Compound & Symmetry & System & Theory & Remark & Result \\
\hline
moncheite (platinum ditelluride) & - & -1.5% biaxial (10-10) strain at constant perpendicular cell length & DFT-PBEsol & without LO-TO splitting & highest phonon wavenumber at q = 0 (without LO–TO splitting) 181 cm-1 \\
Ru2NiCu & R3m & on the lattice of Co2NiCu & WC & - & N(E) within ~0.2 eV of EF 0.957 states/eV per atom; average vF 3.722 10⁵ m/s \\
HZO & #7 & - & DFT-PBE & - & ΔHf -3.51 eV per atom \\
ScGaAl6N8 & #12 & - & MACE-MPA-0 (machine-learned potential) & - & mean atomic volume 9.1 A^3/atom \\
RhCo & #156 & - & rSCAN & doubtful: it includes the strain energy of another functional's geometry & ΔHf 0.06 eV per atom \\
HfTi4N5 & #87 & (100) biaxial strain, ε = -1.5% & DFT-r2SCAN & - & N(E) within ~0.2 eV of EF 0.428 states/eV per atom; strain-induced change in total energy 9.293 meV atom⁻¹; average in-plane stress (σxx + σyy)/2 (tensile > 0) -10.05 GPa \\
HfPtS4 & P2/m & -1.5% uniaxial strain along [100] & PBE+D3(BJ) & - & longest center-to-vertex distance in the Pt coordination polyhedron 2.439 angstrom; average transverse strain 0.190 % \\
α-zirconium & #194 & - & DFT-PBE & - & N(E) within ~0.2 eV of EF 1.018 states/eV per atom; average vF 3.306 10⁵ m/s; ħω_p (directional average) 3.958 eV; intraband plasma frequency ωp (E ∥ ab) 3.815 eV; Drude plasma energy ħω_p along the c axis 4.230 eV; ⟨ρλ⟩ (orientational average) 13.64 10⁻¹⁶ Ω m² \\